DFT results

Q: What does optB88-vdW//rev-vdW-DF2 give for the reaction CH3C(CH)O* → CH3C(C)O* + H* on Mo(321) (remark: the same calculation in rev-vdW-DF2 missed its lab check)?
A: The intrinsic activation energy of the surface step, from the adsorbed reactant is 0.43 eV.

Q: What does TASK on r²SCAN+rVV10 geometries give for a shorted capacitor of polar (Pca21) Hf0.5Zr0.5O2 (001) on Ti-ended TiN(111) and under W(110) (8 cation planes thick, ordered alloy, rock-salt TiN and bcc W strained to fit the film, abrupt single-domain model, polarization counted from cubic fluorite) (remark: not checked against measurements; such voltages were far off in lab checks, mostly with the wrong sign)?
A: The internal bias voltage at zero displacement field (top minus bottom electron barrier height) is 0.95 V.

Task: estimate the rev-vdW-DF2 result for nickel interstitial embedded in the layer of an unsupported 2H-WSe2 monolayer (remark: the same atoms are lower as another defect; such values missed their lab check).
Answer: (0/−1) defect level above the top of the valence band 1.72 eV, (0/−1) defect level below the bottom of the conduction band -0.12 eV and CTL (0/-1) w.r.t. vacuum -3.60 eV

Q: What does ωB97M-V//ωB97X-D3(BJ) give for the gas-phase dissociation CHBrI⁺ → CHI⁺ + Br (remark: not checked against measurements)?
A: The D(0 K) is 3.70 eV.

Task: estimate the r²SCAN result for a pair made of H at an interstitial site and a P substitutional on N in hexagonal GaN (charge -1) (remark: such values missed their lab check).
Answer: initial-state N 1s core-level binding energy shift relative to the pristine crystal for an atom 2.0 Å from the defect center -0.69 eV, initial-state EB(defective) − EB(pristine) for N 1s, averaged over 2 atoms 2.1 Å from the defect center -0.88 eV, initial-state N 1s core-level binding-energy shift relative to the perfect crystal (single atom 3.7 Å from the defect center, lower value of the 2 inequivalent sites at that distance) -0.64 eV and average initial-state N 1s core-level shift (CLS, binding-energy scale) from pristine bulk for 2 atoms in the shell 3.7 Å from the defect center, higher in value of the shell's 2 environments -0.47 eV

Task: estimate the r²SCAN+rVV10 result for wurtzite GaN with 41.7% Gd on the cation sublattice (stress-free, one quasi-random Ga28Gd20N48 cell).
Answer: cell volume normalized per cation site 28.08 Å3, unit-cell c/a ratio 1.558 and ⟨u⟩ 0.3893

Q: What does TASK on r²SCAN+rVV10 geometries give for V-doped 2H-WSe2 (P63/mmc) with 3.12% of W sites substituted (5.0×10²⁰ cm⁻³) (bulk layered crystal, periodic array of neutral dopants, at the undoped r2SCAN+rVV10 lattice, no spin-orbit coupling) (remark: not checked against measurements)?
A: The energy of the conduction valley at 0.25 of the way from K to H relative to the band edge (undoped host) is 0.096 eV, the change on doping in the energy of the conduction valley at 0.25 of the way from K to H relative to the band edge is -0.020 eV, the depth of the valence valley at K below the valence band edge (undoped host) is 0.222 eV and the change on doping in the depth of the valence valley at K below the valence band edge is -0.040 eV.

Task: estimate the r²SCAN result for a Ga atom (bonded to 4 O; 3.67 Å from the defect) at an O vacancy (charge 0; the missing O was bonded to 3 In and 1 Ga; nearest metals In at 2.0 Å, Ga at 2.0 Å, In at 2.2 Å, In at 2.5 Å and Zn at 3.5 Å) in InGaZnO4 in a low-density amorphous state at 4.75 g/cm³ (remark: such values missed their lab check; a learned potential made the glass; the sign means little, as η is near 1).
Answer: ⁷¹Ga QCC (C_Q) 23.3 MHz and EFG tensor asymmetry 0.92